Simulation summary

| formula | symmetry | functional | ΔE_f [eV atom⁻¹] |
|---|---|---|---|
| Rb2NaNiF6 | Fm-3m | r²SCAN | -2.69 |